DFT (r2SCAN) predicts that an O atom (bonded to 2 Ga and 1 Zn at 1.84 to 2.03 Å) in amorphous InGaZnO4 (defect-free, quenched sample 8) (remark: such values missed their lab check; a learned potential made the glass) has a C_Q (e²qQ/h) of ¹⁷O of -3.44 MHz and an asymmetry parameter of the nuclear quadrupole interaction of 0.71.
LAK on r²SCAN geometries gives an O atom (bonded to 1 In and 2 Ga at 1.82 to 2.12 Å) in amorphous InGaO_x (In/Ga = 1/2) (defect-free, quenched sample 2) (remark: such values missed their lab check; a learned potential made the glass) a C_Q (e²qQ/h) of ¹⁷O of 4.75 MHz.
LAK on r²SCAN geometries gives an O atom (neighbours Ga at 1.89 Å (which has 5 O), Ga at 1.89 Å (4 O), Ga at 2.00 Å (4 O); 3.71 Å from the defect) at an O vacancy holding two H (charge 0; as two H on metals; the missing O was bonded to 2 Ga and 1 Zn; nearest metals Ga at 1.8 Å, Zn at 1.9 Å, Ga at 2.2 Å, Zn at 3.2 Å and Ga at 3.2 Å) in amorphous GaZnO_x (Ga/Zn = 1/1) (remark: such values missed their lab check; a learned potential made the glass) a C_Q (e²qQ/h) of ¹⁷O of 4.78 MHz and an asymmetry parameter of the nuclear quadrupole interaction of 0.32.
LAK on r²SCAN geometries gives an O atom (bonded to 1 In, 1 Ga and 1 Zn at 1.83 to 2.14 Å) in amorphous In-Ga-Zn oxide (In:Ga:Zn = 2:1:2) (defect-free, quenched sample 2) (remark: such values missed their lab check; a learned potential made the glass) a C_Q (e²qQ/h) of ¹⁷O of -3.21 MHz.
HSE06 on r²SCAN geometries gives an O atom (bonded to 2 In and 1 Ga at 1.81 to 2.14 Å) in a-In–Ga–Zn–O with cation ratio In:Ga:Zn = 3:1:2 (defect-free, quenched sample 1) (remark: such values missed their lab check; a learned potential made the glass) a C_Q (e²qQ/h) of ¹⁷O of 5.06 MHz.
LAK on r²SCAN geometries predicts that an O atom (bonded to 3 In; to 4 In without the defect; 2.45 Å from the defect) at an O vacancy holding one H (charge +1; as H on metal; the missing O was bonded to 3 In; nearest metals In at 1.6 Å, In at 2.2 Å, In at 2.4 Å, In at 3.1 Å and In at 3.8 Å) in non-crystalline In2O3 (remark: such values missed their lab check; a learned potential made the glass; includes a lasting rearrangement of the glass) has a C_Q (e²qQ/h) of ¹⁷O of 3.83 MHz.
r²SCAN with semicore states gives an O atom (bonded to 4 In at 2.15 to 2.28 Å) in a-In–Ga–Zn–O with cation ratio In:Ga:Zn = 5:1:3 (defect-free, quenched sample 3) (remark: such values missed their lab check; a learned potential made the glass) a C_Q (e²qQ/h) of ¹⁷O of 0.86 MHz.
DFT (r2SCAN) predicts that an O atom (bonded to 1 In, 1 Ga and 2 Zn; 3.60 Å from the defect) at interstitial H (charge +1; as a hydroxyl; nearest metals Zn at 2.5 Å, Zn at 2.5 Å, Zn at 2.6 Å, Zn at 2.7 Å and Ga at 3.2 Å) in a-In–Ga–Zn–O with cation ratio In:Ga:Zn = 1:1:4 (remark: such values missed their lab check; a learned potential made the glass) has a C_Q (e²qQ/h) of ¹⁷O of 3.48 MHz and an asymmetry parameter of the nuclear quadrupole interaction of 0.31.
DFT (r2SCAN) predicts that an O atom (bonded to 2 In, 1 Ga and 1 Zn at 1.94 to 2.24 Å) (the highest in coupling of 3 such) in a-In–Ga–Zn–O with cation ratio In:Ga:Zn = 2:2:1 (defect-free, quenched sample 1) (remark: such values missed their lab check; a learned potential made the glass) has a C_Q (e²qQ/h) of ¹⁷O of 2.75 MHz and an asymmetry parameter of the nuclear quadrupole interaction of 0.70.
HSE06 on r²SCAN geometries gives an O atom (bonded to 1 In and 3 Zn; 3.19 Å from the defect) at an O vacancy holding one H (charge +1; as H on metal; the missing O was bonded to 4 Zn; nearest metals Zn at 1.9 Å, Zn at 2.0 Å, Zn at 2.0 Å, Zn at 2.8 Å and Zn at 3.1 Å) in amorphous InZnO_x (In/Zn = 1/5) (remark: such values missed their lab check; a learned potential made the glass) a C_Q (e²qQ/h) of ¹⁷O of -1.82 MHz.
DFT (r2SCAN) gives an O atom (bonded to 2 In and 2 Zn at 2.06 to 2.20 Å) in a-In–Ga–Zn–O with cation ratio In:Ga:Zn = 4:2:3 (defect-free, quenched sample 3) (remark: such values missed their lab check; a learned potential made the glass) a C_Q (e²qQ/h) of ¹⁷O of 2.25 MHz and an asymmetry parameter of the nuclear quadrupole interaction of 0.80.
DFT (r2SCAN) predicts that an O atom (bonded to 2 Ga and 2 Zn at 1.85 to 2.17 Å) in amorphous Ga-Zn oxide (Ga:Zn = 1:2) (defect-free, quenched sample 2) (remark: such values missed their lab check; a learned potential made the glass) has a C_Q (e²qQ/h) of ¹⁷O of -2.75 MHz and an asymmetry parameter of the nuclear quadrupole interaction of 0.69.
DFT (r2SCAN) predicts that an O atom (bonded to 2 In and 1 Zn; 3.27 Å from the defect) at an O vacancy holding one H (charge +1; as H on metal; the missing O was bonded to 2 In and 1 Zn; nearest metals In at 1.9 Å, In at 2.2 Å, Zn at 3.0 Å, Ga at 3.2 Å and In at 3.7 Å) in a-In–Ga–Zn–O with cation ratio In:Ga:Zn = 3:1:1 (remark: such values missed their lab check; a learned potential made the glass; includes a lasting rearrangement of the glass) has a C_Q (e²qQ/h) of ¹⁷O of 5.05 MHz and an asymmetry parameter of the nuclear quadrupole interaction of 0.49.
r²SCAN with semicore states gives an O atom (bonded to 3 In and 1 Ga at 1.85 to 2.42 Å) in amorphous InGaO_x (In/Ga = 1/1) (defect-free, quenched sample 3) (remark: such values missed their lab check; a learned potential made the glass) a C_Q (e²qQ/h) of ¹⁷O of 2.88 MHz.
DFT (r2SCAN) gives an O atom (bonded to 3 Ga; 2.70 Å from the defect) at an O vacancy holding one H (charge -1; as H on metal; the missing O was bonded to 3 Ga; nearest metals Ga at 1.1 Å, Ga at 1.6 Å, Ga at 2.5 Å, Ga at 3.1 Å and Ga at 3.4 Å) in non-crystalline Ga2O3 (remark: such values missed their lab check; a learned potential made the glass; metals trap two of the electrons, and in HSE06 such forms are almost never as stable as charge +1) a C_Q (e²qQ/h) of ¹⁷O of 5.80 MHz and an asymmetry parameter of the nuclear quadrupole interaction of 0.28.
LAK on r²SCAN geometries gives an O atom (neighbours In at 2.12 Å (which has 5 O), In at 2.13 Å (5 O), In at 2.21 Å (5 O), In at 2.44 Å (6 O); 1.59 Å from the defect) at an O vacancy (charge +2; the missing O was bonded to 3 In; nearest metals In at 2.3 Å, In at 2.4 Å, In at 2.5 Å, In at 2.8 Å and Ga at 3.7 Å) in amorphous In-Ga oxide (In:Ga = 3:1) (remark: such values missed their lab check; a learned potential made the glass) a C_Q (e²qQ/h) of ¹⁷O of -2.58 MHz and an asymmetry parameter of the nuclear quadrupole interaction of 0.11.